r2SCAN+rVV10 run on Tl₂HgBr₂Cl₂ in C2/m finished: electron m* at 15° relative to the c axis = 0.68 m0, conduction-band effective mass normal to that direction = 0.36 m0
r2SCAN meta-GGA run on KCuHfSe2S in Cmcm finished: m_e* along a = 0.22 m0, conduction-band effective mass along c = 3.1 m0, m_e* along b = 6.4 m0
r2SCAN+rVV10 run on 3R-TaSe₂ finished: electron eff. mass (ab plane) = 1.4 m0, conduction-band effective mass along c = 12 m0
r2SCAN meta-GGA run on BaBeP₂O₇ in P-1 finished: electron m* at 19° relative to the c axis = 0.49 m0, electron mass 14° off the [1−10] direction = 0.50 m0, electron mass 18° off the [111] direction = 0.57 m0
r2SCAN meta-GGA run on NaPaOSe2 in Cmcm finished: conduction-band effective mass along c = 4.7 m0, m_e* along a = 6.6 m0, m_e* along b = 8.8 m0
r2SCAN+U run on FeTiSbO₆ in P4₂nm finished: electron eff. mass (ab plane) = 12 m0, conduction-band effective mass along c = 0.94 m0
r2SCAN+rVV10 run on TlAgThSe₃ in Cmcm finished: m_e* along a = 0.67 m0, m_e* along b = 0.96 m0, conduction-band effective mass along c = 0.98 m0
r2SCAN meta-GGA run on Ca2MnWN4 in Pmn21 finished: m_e* along a = 1.8 m0, conduction-band effective mass along c = 1.8 m0, m_e* along b = 1.9 m0
r2SCAN+rVV10 run on Sr2HgSbAs in Cmc21 finished: m_e* along b = 0.057 m0, conduction-band effective mass along c = 0.14 m0, m_e* along a = 0.14 m0
r2SCAN meta-GGA run on calcium ferrite-type MgAl₂O₄ in Pnma finished: m_e* along b = 0.39 m0, m_e* along a = 0.40 m0, conduction-band effective mass along c = 0.41 m0
r2SCAN meta-GGA run on OsBeSi in I4mm finished: electron eff. mass (ab plane) = 0.67 m0, conduction-band effective mass along c = 0.38 m0
r2SCAN+rVV10 run on FrGdZnSe₃ in Cmcm finished: m_e* along a = 1.0 m0, conduction-band effective mass along c = 1.6 m0, m_e* along b = 3.4 m0
r2SCAN+rVV10 run on C8H14N2O7 in P-1 finished: conduction-band effective mass at 16° from the a axis = 14 m0, conduction-band effective mass 19° off the ac-plane normal = 28 m0
r2SCAN+U run on Sm₄Mo₄O₁₁ in Pbam finished: conduction-band effective mass along c = 6.5 m0, m_e* along b = 44 m0
r2SCAN meta-GGA run on KNpN₂ in C2/m finished: m_e* along b = 2.7 m0, electron effective mass at 12° from the normal to the bc plane = 6.8 m0, electron m* at 12° relative to the c axis = 12 m0
r2SCAN meta-GGA run on Y₂ZnTiO₆ in P2₁/c finished: m_e* along b = 1.2 m0, electron m* at 19° relative to the c axis = 2.6 m0, electron effective mass at 19° from the normal to the bc plane = 4.4 m0